{"formula": "OsO3F2", "sg": "P2_1/c", "xc": "r2SCAN+rVV10", "mean vibrational wavenumber of the Os sublattice [cm^-1]": 206, "mean vibrational wavenumber of the O sublattice [cm^-1]": 506, "mean vibrational wavenumber of the F sublattice [cm^-1]": 330}
{"formula": "KPO2NH", "sg": "R-3", "xc": "r²SCAN", "mean vibrational wavenumber of the K sublattice [cm^-1]": 125, "mean vibrational wavenumber of the P sublattice [cm^-1]": 609, "mean vibrational wavenumber of the O sublattice [cm^-1]": 479, "mean vibrational wavenumber of the N sublattice [cm^-1]": 672, "mean vibrational wavenumber of the H sublattice [cm^-1]": 1711}
{"formula": "CdI2-type CoI2", "xc": "r2SCAN+U+rVV10", "mean vibrational wavenumber of the Co sublattice [cm^-1]": 132, "mean vibrational wavenumber of the I sublattice [cm^-1]": 87}
{"formula": "botallackite (Cu2(OH)3Cl)", "xc": "r2SCAN+rVV10", "mean vibrational wavenumber of the Cu sublattice [cm^-1]": 197, "mean vibrational wavenumber of the O sublattice [cm^-1]": 468, "mean vibrational wavenumber of the H sublattice [cm^-1]": 1658, "mean vibrational wavenumber of the Cl sublattice [cm^-1]": 133}